Simulation summary

r2SCAN+rVV10 run on GaF3(01-12) with one added GaF3 unit, added Ga atom (originally bonded to 6 F), 2.01 nm² surface cell finished: Ga Bader charge = 2.18 e, minimum bond length of the Ga atom to the surface = 1.91 angstrom
r2SCAN+rVV10 run on fluorinated beta-Ga2O3(010), 11.6 F/nm², top Ga atom (originally bonded to 3 F and 2 O) carrying 1 Br (the surface has 1 F fewer), 1.37 nm² surface cell (remark: the surface is metastable, as it has a lower form) finished: Ga Bader charge = 1.96 e, Δz of the Ga atom (positive outward) = 0.04 angstrom, minimum bond length of the Ga atom to the surface = 1.84 angstrom, number of remaining Ga–surface bonds = 4